When t-ZrO₂:Er (P42/nmc) with 6.25% Er on the cation sublattice and 1.56% charge-compensating V_O on the O sublattice (Zr₃₀Er₂O₆₃ SQS supercell, one configuration, matched to the polar phase's (111) plane at -2% biaxial strain, own lowest-energy orientation) is calculated with DFT (PBEsol) (remark: not checked against measurements), the mean high-frequency relative permittivity is 5.48.
When t-ZrO₂:Sc (P42/nmc) with 6.25% Sc on the cation sublattice and 1.56% charge-compensating V_O on the O sublattice (Zr₃₀Sc₂O₆₃ SQS supercell, one configuration, matched to the polar phase's (111) plane at +1% biaxial strain, own lowest-energy orientation) is calculated with r2SCAN+rVV10 (remark: not checked against measurements), the mean high-frequency relative permittivity is 5.04.